{"compound": "(001)-oriented rock-salt thallium monobromide surface", "system": "13.5 Å slab", "method": "r2SCAN+SOC", "remark": "doubtful: it includes the strain energy of another functional's geometry", "surface energy [J/m2]": 0.09}
{"compound": "(101)-oriented tetragonal zirconium(IV) oxide surface", "system": "11.8 Å slab", "method": "PET-MAD-S 1.6 (machine-learned potential)", "surface energy [J/m2]": 1.27, "lab value": "ZrO2 (tetragonal, P42/nmc): mean surface energy 0.9 J/m² (nanostructure, surface enthalpy, nanocrystalline samples, area from XRD crystallite size, oxide melt solution calorimetry)"}
{"compound": "(100)-oriented As1 In3 P2 surface", "space_group": "#139", "system": "7.8 Å slab", "method": "DFT (PBEsol)", "surface energy [J/m2]": 0.65}
{"compound": "(11-20)-oriented 2H-gallium(III) antimonide surface", "system": "8.8 Å slab", "method": "DFT (PBE)", "surface energy [J/m2]": 0.38}
{"compound": "Ni2AuSn", "space_group": "Cmcm", "system": "(001) surface, 6.4 Å film", "method": "MACE-MPA-0 (machine-learned potential)", "surface energy [J/m2]": 1.03}
{"compound": "indium gallium zinc oxide (InGaZnO4)", "space_group": "#160", "system": "(11-20) surface plane, 5.0 Å slab", "method": "DFT (PBE)", "remark": "doubtful: it includes the strain energy of another functional's geometry", "surface energy [J/m2]": 1.05}
{"compound": "ZrTi2N3", "space_group": "C2/m", "system": "(100) surface, 13.0 Å film", "method": "DFT (PBEsol)", "surface energy [J/m2]": 1.26}
{"compound": "OsSbSe", "space_group": "P21/c", "system": "(010) surface, 9.5 Å film", "method": "DFT (PBE)", "remark": "doubtful: it includes the strain energy of another functional's geometry", "surface energy [J/m2]": 1.16}
{"compound": "(110)-oriented CsCl-type AlFe surface", "system": "4.0 Å slab", "method": "DFT (PBE)", "remark": "doubtful: it includes the strain energy of another functional's geometry", "surface energy [J/m2]": 1.75}
{"compound": "Ga3PAs2", "space_group": "Imm2", "system": "(010) surface, 12.0 Å film", "method": "DFT-LDA", "remark": "doubtful: it includes the strain energy of another functional's geometry", "surface energy [J/m2]": 0.81}
{"compound": "TaP", "space_group": "I41md", "system": "(110) surface, 7.1 Å film", "method": "LAK", "remark": "doubtful: it includes the strain energy of another functional's geometry", "surface energy [J/m2]": 2.18}
{"compound": "ZnTe", "space_group": "F-43m", "system": "(110) surface, 6.6 Å film", "method": "bond-order (force field)", "surface energy [J/m2]": 0.74, "lab value": "surface energy 0.56 J/m² ((110) face, fracture energy, fracture experiments)"}
{"compound": "YB12", "space_group": "Fm-3m", "system": "(001) surface, 11.2 Å film", "method": "r2SCAN meta-GGA", "remark": "doubtful: it includes the strain energy of another functional's geometry", "surface energy [J/m2]": 3.91}
{"compound": "(11-20)-oriented ordered Ga0.2Al0.8As0.6Sb0.4 surface", "space_group": "#160", "system": "4.2 Å slab", "method": "DFT (PBEsol)", "surface energy [J/m2]": 0.54}
{"compound": "(10-10)-oriented wurtzite gallium monoarsenide surface", "system": "10.4 Å slab", "method": "PET-OMAD-S (machine-learned potential)", "surface energy [J/m2]": 0.57, "lab value": "GaAs (F-43m): surface energy 0.73 J/m² (single crystal, (110) face, indentation bend fracture)"}
{"compound": "(010)-oriented ordered GaP0.25As0.5Sb0.25 surface", "space_group": "#8", "system": "10.3 Å slab", "method": "DFT (PBE)", "surface energy [J/m2]": 0.50}
{"compound": "NbMoN2", "space_group": "P-6m2", "system": "(11-20) surface, 7.3 Å film", "method": "PET-OMat-S (machine-learned potential)", "surface energy [J/m2]": 1.49}
{"compound": "(11-20)-oriented ordered Sc0.5In0.5N surface", "space_group": "#166", "system": "6.6 Å slab", "method": "DFT (PBE)", "surface energy [J/m2]": 1.84}
{"compound": "(110)-oriented ordered Ti0.5Zr0.5C surface", "space_group": "#123", "system": "20.5 Å slab", "method": "PET-OMAD-S (machine-learned potential)", "surface energy [J/m2]": 1.68}
{"compound": "CaGaGeH", "space_group": "P3m1", "system": "(11-20) surface, 10.4 Å film", "method": "LAK", "remark": "doubtful: it includes the strain energy of another functional's geometry", "surface energy [J/m2]": 0.75}
{"compound": "(110)-oriented Co1 Sc1 Sn1 surface", "space_group": "#69", "system": "6.8 Å slab", "method": "SevenNet-0 (machine-learned potential)", "surface energy [J/m2]": 1.04}
{"compound": "(11-20)-oriented As1 Ga1 I1 Li1 surface", "space_group": "#160", "system": "10.4 Å slab", "method": "MACE-MPA-0 (machine-learned potential)", "surface energy [J/m2]": 0.31}
{"compound": "(10-10)-oriented Au1 Cu1 Sn2 surface", "space_group": "#164", "system": "11.0 Å slab", "method": "MACE-MPA-0 (machine-learned potential)", "surface energy [J/m2]": 0.55}
{"compound": "(001)-oriented As1 Co2 Ga1 surface", "space_group": "#4", "system": "4.7 Å slab", "method": "SevenNet-l3i5 (machine-learned potential)", "surface energy [J/m2]": 0.92}
{"compound": "(10-10)-oriented 2H-GaCuO2 surface", "system": "7.9 Å slab", "method": "PBE+U", "remark": "doubtful: it includes the strain energy of another functional's geometry", "surface energy [J/m2]": 0.74}
{"compound": "LaLuO3", "space_group": "P3m1", "system": "(11-20) surface, 7.5 Å film", "method": "LAK", "remark": "doubtful: it includes the strain energy of another functional's geometry", "surface energy [J/m2]": 1.14}
{"compound": "(11-20)-oriented Ca4 Sb2 Se1 surface", "space_group": "#187", "system": "9.9 Å slab", "method": "DFT (PBE)", "remark": "doubtful: it includes the strain energy of another functional's geometry", "surface energy [J/m2]": 0.50}
{"compound": "(11-20)-oriented ordered Ga0.2Al0.8Sb surface", "space_group": "#160", "system": "4.4 Å slab", "method": "DFT-LDA", "remark": "doubtful: it includes the strain energy of another functional's geometry", "surface energy [J/m2]": 0.61}
{"compound": "(10-10)-oriented ε-tantalum(III) nitride surface", "space_group": "#189", "system": "12.0 Å slab", "method": "DFT (PBEsol)", "surface energy [J/m2]": 3.02}
{"compound": "(11-20)-oriented Be2 Br1 N2 Y1 surface", "space_group": "#187", "system": "9.4 Å slab", "method": "DFT (PBE)", "remark": "doubtful: the cells may differ in a second way, such as a distortion that only some of them made, so their differences needn't come from the stated change", "surface energy [J/m2]": -1.02}
{"compound": "(010)-oriented B2 Fe1 Ni1 surface", "space_group": "#38", "system": "4.3 Å slab", "method": "RPBE", "remark": "doubtful: it includes the strain energy of another functional's geometry", "surface energy [J/m2]": 2.90}
{"compound": "LiC", "space_group": "Immm", "system": "(010) surface, 21.7 Å film", "method": "r2SCAN meta-GGA", "remark": "doubtful: it includes the strain energy of another functional's geometry", "surface energy [J/m2]": 0.93}